DFT results

According to dielectric-dependent r2SCAN hybrid on r2SCAN geometries, interstitial Ni at the perfect screw dislocation in Si in Fd-3m (Burgers vector 1/2⟨110⟩, line along ⟨110⟩, core structure: glide set, reconstructed with a double period, one defect per 15.4 Å of line) (remark: the same calculation in r2SCAN missed its lab check) has a binding energy to the dislocation (positive if they attract, charge 0) of 0.70 eV.